DFT results

(11-20)-oriented CuPt-ordered GaP0.5As0.5 surface, 3.9-Å-thick slab by LDA -> electron affinity χ 3.8 eV
(11-20)-oriented trigonal ordered InP0.5Sb0.5 surface (P3m1), 4.4-Å-thick slab by r²SCAN -> ionization energy 5.5 eV